Relaxed structures from a DFT study of CCF2 adsorbed on Rh(100)

They can include metastable forms and reference structures, such as a clean host or a free molecule. Learned potentials proposed many of the starting structures, and made any amorphous part.

A slab (C2F2Rh80), relaxed in rev-vdW-DF2 with the first 48 atoms held:
84
Lattice="10.7803 0 0 0 10.7803 0 0 0 25" pbc="T T F"
Rh 0 0 6
Rh 2.695 0 6
Rh 5.39 0 6
Rh 8.085 0 6
Rh 0 2.695 6
Rh 2.695 2.695 6
Rh 5.39 2.695 6
Rh 8.085 2.695 6
Rh 0 5.39 6
Rh 2.695 5.39 6
Rh 5.39 5.39 6
Rh 8.085 5.39 6
Rh 0 8.085 6
Rh 2.695 8.085 6
Rh 5.39 8.085 6
Rh 8.085 8.085 6
Rh 1.347 1.347 7.906
Rh 4.043 1.347 7.906
Rh 6.738 1.347 7.906
Rh 9.433 1.347 7.906
Rh 1.347 4.043 7.906
Rh 4.043 4.043 7.906
Rh 6.738 4.043 7.906
Rh 9.433 4.043 7.906
Rh 1.347 6.738 7.906
Rh 4.043 6.738 7.906
Rh 6.738 6.738 7.906
Rh 9.433 6.738 7.906
Rh 1.347 9.433 7.906
Rh 4.043 9.433 7.906
Rh 6.738 9.433 7.906
Rh 9.433 9.433 7.906
Rh 0 0 9.811
Rh 2.695 0 9.811
Rh 5.39 0 9.811
Rh 8.085 0 9.811
Rh 0 2.695 9.811
Rh 2.695 2.695 9.811
Rh 5.39 2.695 9.811
Rh 8.085 2.695 9.811
Rh 0 5.39 9.811
Rh 2.695 5.39 9.811
Rh 5.39 5.39 9.811
Rh 8.085 5.39 9.811
Rh 0 8.085 9.811
Rh 2.695 8.085 9.811
Rh 5.39 8.085 9.811
Rh 8.085 8.085 9.811
Rh 1.358 1.342 11.73
Rh 4.043 1.347 11.742
Rh 6.734 1.347 11.73
Rh 9.434 1.349 11.702
Rh 1.338 4.034 11.746
Rh 4.037 4.039 11.736
Rh 6.731 4.048 11.719
Rh 9.427 4.053 11.73
Rh 1.344 6.732 11.736
Rh 4.041 6.736 11.726
Rh 6.738 6.741 11.733
Rh 9.432 6.739 11.742
Rh 1.353 9.426 11.719
Rh 4.046 9.433 11.733
Rh 6.739 9.434 11.731
Rh 9.432 9.429 11.73
Rh 8.074 5.388 13.548
Rh 2.693 10.769 13.548
Rh 8.089 0.004 13.633
Rh 2.7 2.693 13.559
Rh 5.397 2.702 13.55
Rh 8.08 2.678 13.595
Rh 2.696 5.391 13.556
Rh 5.391 5.388 13.553
Rh 10.779 5.394 13.559
Rh 0.007 8.092 13.55
Rh 2.693 8.086 13.553
Rh 5.39 8.085 13.554
Rh 8.08 8.088 13.555
Rh 5.393 10.775 13.555
Rh 10.763 10.775 13.595
Rh 0.024 2.72 13.688
C 9.431 1.346 14.52
C 10.114 2.03 15.575
F 0.25 1.409 16.353
F 9.49 2.945 16.353

A slab (C2F2Rh80), relaxed in rev-vdW-DF2 with the first 48 atoms held:
84
Lattice="10.7803 0 0 0 10.7803 0 0 0 25" pbc="T T F"
Rh 0 0 6
Rh 2.695 0 6
Rh 5.39 0 6
Rh 8.085 0 6
Rh 0 2.695 6
Rh 2.695 2.695 6
Rh 5.39 2.695 6
Rh 8.085 2.695 6
Rh 0 5.39 6
Rh 2.695 5.39 6
Rh 5.39 5.39 6
Rh 8.085 5.39 6
Rh 0 8.085 6
Rh 2.695 8.085 6
Rh 5.39 8.085 6
Rh 8.085 8.085 6
Rh 1.347 1.347 7.906
Rh 4.043 1.347 7.906
Rh 6.738 1.347 7.906
Rh 9.433 1.347 7.906
Rh 1.347 4.043 7.906
Rh 4.043 4.043 7.906
Rh 6.738 4.043 7.906
Rh 9.433 4.043 7.906
Rh 1.347 6.738 7.906
Rh 4.043 6.738 7.906
Rh 6.738 6.738 7.906
Rh 9.433 6.738 7.906
Rh 1.347 9.433 7.906
Rh 4.043 9.433 7.906
Rh 6.738 9.433 7.906
Rh 9.433 9.433 7.906
Rh 0 0 9.811
Rh 2.695 0 9.811
Rh 5.39 0 9.811
Rh 8.085 0 9.811
Rh 0 2.695 9.811
Rh 2.695 2.695 9.811
Rh 5.39 2.695 9.811
Rh 8.085 2.695 9.811
Rh 0 5.39 9.811
Rh 2.695 5.39 9.811
Rh 5.39 5.39 9.811
Rh 8.085 5.39 9.811
Rh 0 8.085 9.811
Rh 2.695 8.085 9.811
Rh 5.39 8.085 9.811
Rh 8.085 8.085 9.811
Rh 4.042 1.349 11.742
Rh 6.734 1.342 11.736
Rh 9.432 1.346 11.726
Rh 1.348 1.351 11.733
Rh 1.35 4.045 11.732
Rh 4.042 4.039 11.731
Rh 6.744 4.036 11.719
Rh 9.436 4.043 11.733
Rh 1.344 6.737 11.731
Rh 4.044 6.74 11.702
Rh 6.748 6.732 11.73
Rh 9.434 6.737 11.742
Rh 1.341 9.439 11.719
Rh 4.037 9.443 11.73
Rh 6.729 9.424 11.745
Rh 9.427 9.429 11.736
Rh 8.083 5.379 13.548
Rh 2.684 10.778 13.548
Rh 5.389 0.004 13.559
Rh 8.086 0.001 13.556
Rh 0 2.695 13.554
Rh 2.69 2.698 13.555
Rh 5.397 2.702 13.55
Rh 8.083 2.696 13.553
Rh 0.003 5.385 13.555
Rh 2.7 5.395 13.633
Rh 5.373 5.386 13.595
Rh 0.007 8.092 13.55
Rh 2.691 8.069 13.595
Rh 8.09 8.084 13.56
Rh 0 10.778 13.553
Rh 5.415 8.11 13.687
C 4.042 6.737 14.523
C 4.73 7.424 15.574
F 5.648 6.804 16.352
F 4.112 8.343 16.352

A slab (C2F2Rh80), relaxed in rev-vdW-DF2 with the first 48 atoms held:
84
Lattice="10.7803 0 0 0 10.7803 0 0 0 25" pbc="T T F"
Rh 0 0 6
Rh 2.695 0 6
Rh 5.39 0 6
Rh 8.085 0 6
Rh 0 2.695 6
Rh 2.695 2.695 6
Rh 5.39 2.695 6
Rh 8.085 2.695 6
Rh 0 5.39 6
Rh 2.695 5.39 6
Rh 5.39 5.39 6
Rh 8.085 5.39 6
Rh 0 8.085 6
Rh 2.695 8.085 6
Rh 5.39 8.085 6
Rh 8.085 8.085 6
Rh 1.347 1.347 7.906
Rh 4.043 1.347 7.906
Rh 6.738 1.347 7.906
Rh 9.433 1.347 7.906
Rh 1.347 4.043 7.906
Rh 4.043 4.043 7.906
Rh 6.738 4.043 7.906
Rh 9.433 4.043 7.906
Rh 1.347 6.738 7.906
Rh 4.043 6.738 7.906
Rh 6.738 6.738 7.906
Rh 9.433 6.738 7.906
Rh 1.347 9.433 7.906
Rh 4.043 9.433 7.906
Rh 6.738 9.433 7.906
Rh 9.433 9.433 7.906
Rh 0 0 9.811
Rh 2.695 0 9.811
Rh 5.39 0 9.811
Rh 8.085 0 9.811
Rh 0 2.695 9.811
Rh 2.695 2.695 9.811
Rh 5.39 2.695 9.811
Rh 8.085 2.695 9.811
Rh 0 5.39 9.811
Rh 2.695 5.39 9.811
Rh 5.39 5.39 9.811
Rh 8.085 5.39 9.811
Rh 0 8.085 9.811
Rh 2.695 8.085 9.811
Rh 5.39 8.085 9.811
Rh 8.085 8.085 9.811
Rh 1.351 1.347 11.733
Rh 4.044 1.346 11.731
Rh 6.737 1.351 11.73
Rh 9.439 1.355 11.719
Rh 1.346 4.044 11.726
Rh 4.043 4.039 11.733
Rh 6.737 4.042 11.742
Rh 9.429 4.049 11.736
Rh 1.341 6.741 11.736
Rh 4.036 6.732 11.719
Rh 6.732 6.727 11.73
Rh 9.424 6.747 11.746
Rh 1.348 9.433 11.742
Rh 4.039 9.433 11.73
Rh 6.739 9.431 11.702
Rh 9.443 9.438 11.73
Rh 10.778 0.011 13.548
Rh 5.379 5.392 13.548
Rh 2.698 0.005 13.555
Rh 8.069 0.005 13.594
Rh 2.695 2.695 13.554
Rh 5.385 2.692 13.555
Rh 8.092 2.688 13.55
Rh 10.778 2.695 13.553
Rh 0.001 5.389 13.556
Rh 2.695 5.392 13.553
Rh 8.084 5.386 13.559
Rh 0.004 8.087 13.56
Rh 2.702 8.079 13.55
Rh 5.385 8.102 13.594
Rh 5.394 10.777 13.632
Rh 8.109 8.061 13.688
C 6.736 9.435 14.521
C 7.418 8.748 15.575
F 6.792 7.832 16.351
F 8.334 9.367 16.357
